First-principles data

orthorhombic Sr$_{3}$BaSe$_{3}$Te (#71) | hybrid DFT (HSE06) | mean distance from Sr to its 6 nearest neighbours 3.238 Å